Simulation summary

N on Si's site near the interface of pseudomorphic Si0.75Ge0.25 on Si(001), 3.1 Å from interface 1 on the Si0.75Ge0.25 side, site with 4 Si neighbors; HSE (remark: one site in one model; shallow levels aren't counted); most stable defect charge state with the Fermi energy at the valence-band maximum of Si0.75Ge0.25: 1 e; q (EF at Si0.75Ge0.25 CBM): -1 e
near-interfacial H_i defect in a heterostructure of HfO2/SiO2 on Si0.75Ge0.25(001) epitaxially strained to Si, 1.4 Å into the amorphous SiO2 from interface 4, the lower (001) face of Si0.75Ge0.25 against SiO2, bonded to 1 Si at charge +1, bonded to 1 Si at charge -1; HISS (remark: one site in one model; shallow levels aren't counted; its rebonding leaves an atom further out short of a bond); most stable defect charge state with the Fermi energy at the valence-band maximum of Si0.75Ge0.25: 1 e; q (EF at Si0.75Ge0.25 CBM): -1 e
Si vacancy-3H complex in the near-interface region of SiO2 on strained Si0.75Ge0.25(001) matched to Si, within Si0.75Ge0.25, 3.5 Å from interface no. 1; TASK (remark: one site in one model; shallow levels aren't counted); most stable defect charge state with the Fermi energy at the valence-band maximum of Si0.75Ge0.25: 0.00 e; q (EF at Si0.75Ge0.25 CBM): -1 e